Formula  System  Functional  Remark  Principal ⁶³Cu hyperfine value (smallest in size) [MHz]  Principal ⁶³Cu hyperfine value (middle in size) [MHz]  Principal ⁶³Cu hyperfine value (largest in size) [MHz]  Core-polarization part of the isotropic ⁶³Cu hyperfine coupling [MHz]
corundum (Al₂O₃)  Ca at the Al position adjacent to the Cu interstitial, charge +1, spin 1/2, about C1 symmetry, nucleus: Cu with 6 O at 1.86 to 2.03 Å and 2 Al at 2.23 to 2.27 Å, part of the defect and with the most spin  HSE06  transition-metal guests' couplings missed their lab check; much of the isotropic part may be the PAW potential's error; the orbital term is left out, and may be large  368  -432  -536  -209